Computed values

tetragonal CuAu6 (space group P4/mmm, tetragonal), neutral vacant Au site (VAu) (8-fold site), 28-site supercell / r²SCAN+SOC / DOS near EF (about ±0.4 eV) 0.279 states/eV per atom
cubic gold (space group Im-3m, cubic), substitutional Rh (RhAu), substituted fraction x = 1/32 / HISS / DOS near EF (about ±0.4 eV) 0.258 states/eV per atom